Calculated properties

crystal  symmetry  method  spectral extent of optical hyperbolicity [eV]  average interband dielectric loss factor ε″ over the 800–2500 nm band
orthorhombic Al4AuPdSr2  Amm2, No. 38  DFT (r2SCAN)  0.00  29
orthorhombic Ag3Ba  Pnma, No. 62  DFT (r2SCAN)  0.00  31
tetragonal In6ZnK  P4/mmm, No. 123  DFT (r2SCAN)  0.00  56
CaMgPtIn  Cmc21  DFT (r2SCAN)  0.00  37